## RuOF* dissociation to RuO* + F* on Zn/Ru(0001) with 13.8 Zn atoms/nm², 1.02 nm² cell
r²SCAN+rVV10//rev-vdW-DF2 results
remark: this method puts whole depositions too far uphill; the surface itself rearranges
reaction energy (each species adsorbed separately): -0.46 eV

## tetragonal P42/nmc phase of ZrO2 with Y (6.25% of cation sites) and Ga (6.25% of cation sites), charge-balanced by vacancies on 3.12% of the O sublattice, stress-free, one quasi-random Zr28Y2Ga2O62 cell
HSE results
remark: the same calculation in r2SCAN+rVV10 missed its lab check
mean static permittivity (at fixed strain): 31.2
lowest principal static permittivity (at fixed strain): 28.1
middle principal static permittivity (at fixed strain): 30.1
highest principal static permittivity (at fixed strain): 35.5

## gas-phase dissociative electron attachment e⁻ + BMe2Br → BMeBr + CH3⁻
B2GP-PLYP-D3(BJ)//ωB97X-D3(BJ) results
remark: not checked against measurements
thermochemical threshold energy at 0 K: 4.43 eV

## the gas-phase abstraction MoOF4 + CH3 → MoOF3 + CH3F
ωB97X-D3(BJ) results
activation entropy at 298 K and 1 bar (from separated reactants, doublet path): -117.7 J/(mol K)
zero-point contribution to the activation enthalpy (from separated reactants, doublet path): 9.3 kJ/mol

## gaseous AlH(NH2)2, name: diamidohydridoaluminium
B2GP-PLYP-D3(BJ)//ωB97X-D3(BJ) results
vertical ionization energy: 9.38 eV

## amorphous SiO2 of low density
r²SCAN+rVV10 results
remark: the glass is a bond-switching model
computed gap with tail states: 6.36 eV

## Pd2Al3 in P-3m1, 0.2 at.% excess Pd
RPBE + transition-state theory with r²SCAN vibrations results
remark: the same calculation in r2SCAN missed its lab check on diffusion in compounds; a lower path may exist
Arrhenius activation energy at 300 °C of the net-transport (not tracer) diffusivity of Al (along c): 1.28 eV
log10 of the net-transport (not tracer) diffusivity of Al in cm²/s at 100 °C (along c): -16.5
log10 of the net-transport (not tracer) diffusivity of Al in cm²/s at 300 °C (along c): -10.5
log10 of the net-transport (not tracer) diffusivity of Al in cm²/s at 400 °C (along c): -8.8

## β-Si3N4, nitrogen–silicon divacancy, charge +1, spin 1, on the N site with 3 Si at a mean 1.73 Å, about C1 symmetry
PBEsol on HSE06 geometries results
net spin on all the N atoms: 1.94 electrons
net spin on all the Si atoms: 0.06 electrons

## gas-phase reaction WOI2 → WOI + I
ωB97M(2)//PBE0-D3(BJ) results
remark: not checked against measurements
reaction enthalpy at 298 K: 326.3 kJ/mol

## second intermediate in the aqueous cleavage of the Si-N bond of Si(OH)2-NH in the ring Si(OH)2NH(SiH2NH)2 (a cluster model of silicon nitride) by HF with H3O⁺, 3 further explicit waters, etchant at 1 mol/L, its parts already together, associative path; at this point: adduct
ωB97M-V/SMD//B3LYP-D4 results
Si-N Wiberg bond order (bond to the leaving group): 0.42
intrinsic atomic orbital charge on the central Si: 1.88 e
intrinsic atomic orbital charge on the leaving N: -0.95 e
Si-F Wiberg bond order (new bond): 0.53

## the reaction SiClCH3* → SiCH3* + Cl* on Si-terminated IrSi(011) (axes b < a < c)
harmonic transition-state theory on r²SCAN+rVV10//rev-vdW-DF2 results
remark: the same calculation in rev-vdW-DF2 missed its lab check on barriers
log10 of the forward rate constant in s⁻¹ (200 °C): 10.2
log10 of the forward rate constant in s⁻¹ (300 °C): 10.7
log10 of the forward rate constant in s⁻¹ (400 °C): 11.1
log10 of the backward rate constant in s⁻¹ (300 °C, per site at unit coverages): 9.9

## titanium substituting for gallium together with added hydrogen near the amorphous Al2O3/amorphous InGa3Zn2O8 interface, 2.2 Å into the amorphous InGa3Zn2O8 from interface 1
HISS results
remark: one site in one model; not checked against measurements
passivation reaction energy (negative if exothermic) exchanging atoms with H2 molecules (Fermi level at mid-gap of amorphous InGa3Zn2O8): -1.79 eV

## gas-phase proton-transfer reaction SiBr4 + HCOOH → SiBr3OCHO + HBr
transition-state theory with Eckart tunneling on ωB97M-V//ωB97X-D3(BJ) results
remark: this method missed its lab check on rates; part of the path wasn't followed, so the barrier may be higher
log10 of the reaction probability per collision (100 °C, high-pressure limit): -15.9
log10 of the reaction probability per collision (200 °C, high-pressure limit): -13.7
log10 of the reaction probability per collision (300 °C, high-pressure limit): -12.2
log10 of the reaction probability per collision (400 °C, high-pressure limit): -11.2

## NiAl in Pm-3m, unsupported (111) film with a thickness of 0.74 nm, made, 9 atomic layers, both faces Al-terminated, with 7.1 O atoms/nm² adsorbed in an ordered layer on the top face
r²SCAN results
remark: not checked against measurements
adsorption energy per O atom (against ½ O2, negative if bound, without zero-point energy): -3.00 eV

## Σ27 (552)[1-10] symmetric tilt grain boundary in fcc Cu
RPBE results
remark: the same calculation in r2SCAN missed its lab check
grain boundary energy: 0.748 J/m²

## wurtzite BeO, Mo-for-Be substitution
DD-RSH-CAM results
remark: less sure for a partly filled d or f shell; the host's gap may be too wide
transition level above valence band (+3/+2): 2.31 eV
transition level below conduction band (+3/+2): 9.36 eV
transition level above valence band (+2/+1): 5.20 eV
transition level below conduction band (+2/+1): 6.47 eV
transition level above valence band (+1/0): 6.59 eV
transition level below conduction band (+1/0): 5.09 eV

## solid Cu(C13H17N2)2 (C13H17N2 has SMILES CCN=C(C)C=C([N-]C)c1ccccc1), molecular crystal, space group P-1, 2 formula units per primitive cell
rev-vdW-DF2 results
mean Cu-N bond length: 1.955 Å
shortest intermolecular C-H contact: 2.61 Å
shortest intermolecular H-H contact: 2.16 Å
shortest intermolecular N-H contact: 2.74 Å
shortest intermolecular Cu-C contact: 4.21 Å

## gaseous RuOF, name: fluorooxoruthenium
ωB97M-V//ωB97X-D3(BJ) results
remark: a ground state's spin is unsure
Ru 4d share of the orbital emptied by vertical ionization: 40 %
Ru 5s share of the orbital emptied by vertical ionization: 35 %
O 2p share of the orbital emptied by vertical ionization: 18 %
share of the orbital emptied by vertical ionization that lies outside the free atoms' occupied shells: 5 %
root-mean-square radius of the orbital emptied by vertical ionization: 1.5 Å

## SiH2(SiH3)-SiH3 + OH⁻ + N(CH3)4⁺ (aqueous Si–Si cleavage, Si cluster model), 3 further explicit waters, etchant at 1 mol/L, its parts already together, associative path
PBE0-D3(BJ)/SMD//B3LYP-D4 results
remark: this method missed its lab check; the change with temperature is unreliable
log10 of the Eyring rate per bond in s⁻¹ (80 °C, 1 mol/L of preassociated etchant): 2.7

## Ge, N-vacancy complex, net spin 0 μB at charge -1 and 1 μB at charge -2
HSE results
remark: the spin is unsure; depends on the cell's size
transition level above valence band (-1/-2): 0.44 eV
transition level below conduction band (-1/-2): 0.36 eV

## clean W(110), F atom (bonded to 2 W of the surface) of reacted NF3 (split into N (on W) and 3 × F (on W)), coverage 0.88 per nm²
r²SCAN on r²SCAN+rVV10 geometries results
remark: other products may be lower
Bader charge of F (ground state): -0.72 e
Bader charge of F (with the core hole, counting its charge): -0.06 e
adsorbate's gain of Bader electrons with the core hole (which overstates the charge transfer): 0.37

## bare amorphous Al2O3 surface, HfCl4 adsorbed, 1.11 nm² cell
r²SCAN+rVV10 results
remark: one patch of a glass that a learned potential made
shortest distance from the molecule's Hf to the surface's O: 2.13 Å
shortest distance from the molecule's Cl to the surface's Al: 2.25 Å
elongation of the molecule's most stretched Hf-Cl bond on adsorption: 12 %
net Bader charge of the adsorbed molecule: -0.22 e

## Gd–Ti co-doped polar o-phase HfO2 (Pca2_1) with Gd on 6.25% and Ti on 3.12% of cation sites, compensated by vacancies on 1.56% of O sites, stress-free, one quasi-random Hf29Gd2TiO63 cell, single domain, axis 1 the long one and 3 along the polarization as counted from fluorite
GGA-PBEsol results
remark: not checked against measurements
piezoelectric constant e33: -1.15 C/m²
piezoelectric constant e31: -1.47 C/m²
piezoelectric constant e32: -1.28 C/m²
piezoelectric constant e15: -0.16 C/m²
piezoelectric constant e24: 0.73 C/m²

## gaseous TaO2H, name: hydridodioxotantalum
ωB97X-D3(BJ) results
harmonic wavenumber (mode 1 of 6 in ascending order): 333 cm-1
harmonic wavenumber (mode 2 of 6 in ascending order): 463 cm-1
harmonic wavenumber (mode 3 of 6 in ascending order): 653 cm-1
harmonic wavenumber (mode 4 of 6 in ascending order): 973 cm-1
harmonic wavenumber (mode 5 of 6 in ascending order): 1039 cm-1
harmonic wavenumber (mode 6 of 6 in ascending order): 1880 cm-1